Calculated properties

Mo2Ir2PtB5 (Imm2), 193Ir Mössbauer spectrum; r2SCAN; Mössbauer quadrupole splitting of iridium 2.19 mm/s; Vzz at the Ir nucleus 12.9 ×10²¹ V/m²; Ir quadrupolar asymmetry parameter ηQ 0.78
Mg13Ir3 (R-3c), 193Ir Mössbauer spectrum; r2SCAN; Mössbauer quadrupole splitting of iridium -0.46 mm/s; Vzz at the Ir nucleus -2.91 ×10²¹ V/m²; Ir quadrupolar asymmetry parameter ηQ 0.35
Ti3Pd4Au (Pmma), 197Au Mössbauer parameters; r2SCAN; Mössbauer quadrupole splitting of gold -1.36 mm/s; Vzz at the Au nucleus -12.2 ×10²¹ V/m²; Au quadrupolar asymmetry parameter ηQ 0.59
LaIrAuSn2 (P4/nmm), 193Ir Mössbauer parameters; r2SCAN; Mössbauer quadrupole splitting of iridium 0.09 mm/s
Li4RhIrGa2 (P-4m2), 193Ir Mössbauer spectrum; r2SCAN; Mössbauer quadrupole splitting of iridium -0.07 mm/s; Vzz at the Ir nucleus -0.48 ×10²¹ V/m²; Ir quadrupolar asymmetry parameter ηQ 0.00
MgAgAu (Imm2), 197Au Mössbauer parameters; r2SCAN; Mössbauer quadrupole splitting of gold -1.00 mm/s; Vzz at the Au nucleus -9.21 ×10²¹ V/m²; Au quadrupolar asymmetry parameter ηQ 0.34
TaNi2Ir (P4/mmm), 193Ir Mössbauer parameters; r2SCAN; Mössbauer quadrupole splitting of iridium -1.75 mm/s; Vzz at the Ir nucleus -11.3 ×10²¹ V/m²; Ir quadrupolar asymmetry parameter ηQ 0.00
Mg4Pd7Au (P-1), 197Au Mössbauer parameters; r2SCAN; Mössbauer quadrupole splitting of gold 1.49 mm/s; Vzz at the Au nucleus 13.6 ×10²¹ V/m²; Au quadrupolar asymmetry parameter ηQ 0.41
Nb3IrN (Cmcm), 193Ir Mössbauer parameters; r2SCAN; Mössbauer quadrupole splitting of iridium 4.65 mm/s; Vzz at the Ir nucleus 28.4 ×10²¹ V/m²; Ir quadrupolar asymmetry parameter ηQ 0.62
Li2PdAuCd4 (P4/mmm), 197Au Mössbauer parameters; r2SCAN; Mössbauer quadrupole splitting of gold -0.05 mm/s
SrAu2Ge2 (I4/mmm), 197Au Mössbauer spectrum; r2SCAN; Mössbauer quadrupole splitting of gold -0.35 mm/s; Vzz at the Au nucleus -3.35 ×10²¹ V/m²; Au quadrupolar asymmetry parameter ηQ 0.00
IrCu2Zn8 (Immm), 193Ir Mössbauer parameters; r2SCAN; Mössbauer quadrupole splitting of iridium -1.20 mm/s; Vzz at the Ir nucleus -7.63 ×10²¹ V/m²; Ir quadrupolar asymmetry parameter ηQ 0.32